First-principles data

α-Al2O3 [R-3c], interstitial Pt, net spin 0 μB at charge +2 and 1 μB at charge +1
functional: HISS
remark: such barriers missed their lab check, and real ones can be far lower
activation barrier for capture of an electron at charge +2, Marcus model: 0.97 eV
classical barrier to hole trapping by the defect in charge state +1, from configuration-coordinate curves: 1.13 eV
Marcus barrier for valence-band hole capture by the +1 charge state: 0.71 eV

β-Ga2O3 [C2/m], C on O's site next to interstitial H, on the O site with 3 Ga neighbours at a mean 1.91 Å, net spin 1 μB at charge 0 and 0 μB at charge -1
functional: DFT-HSE06
remark: one charge is never the lowest (negative U); the host also self-traps holes; such barriers missed their lab check, and real ones can be far lower
Marcus barrier for valence-band hole capture by the -1 charge state: 0.40 eV

silicon, bismuth–bismuth defect pair (Bi_Si–Bi_Si), total spin moment of 0 μB in the +2 charge state and 1 μB in the +1 charge state
functional: HISS
remark: one charge is never the lowest (negative U); the pair isn't bound at some charges; such barriers missed their lab check, and real ones can be far lower
activation barrier for capture of an electron at charge +2, Marcus model: 1.87 eV

hafnia [Pca2₁], carbon substitutional on oxygen, O site surrounded by 4 Hf atoms averaging 2.18 Å away, m_tot(q = +2) = 0 μB, m_tot(q = +1) = 1 μB, q = +1 not in its ground-state configuration
functional: DFT-HSE06
remark: it has rearranged away from the named sites; such barriers missed their lab check, and real ones can be far lower
activation barrier for capture of an electron at charge +2, Marcus model: 0.04 eV
Marcus barrier for valence-band hole capture by the +1 charge state: 2.48 eV

4H-silicon carbide [P6₃mc], carbon–vacancy defect pair (C_Si–V_Si), hexagonal and quasi-cubic Si sites, net spin 0 μB at charge 0 and 1 μB at charge -1, metastable configuration at charge -1
functional: DD-r²SCAN
remark: the spin is unsure; may be a broken-symmetry spin state; such barriers missed their lab check, and real ones can be far lower
Marcus barrier for valence-band hole capture by the -1 charge state: 1.45 eV

HZO [Pc], iron substitutional on hafnium, total spin moment of 5 μB in the +1 charge state and 6 μB in the 0 charge state
functional: DFT-r2SCAN
remark: the same atoms are lower as another defect; the spin is unsure; a lower electronic state was found; from an extrapolated curve; such barriers missed their lab check, and real ones can be far lower
activation barrier for capture of an electron at charge +1, Marcus model: 2.17 eV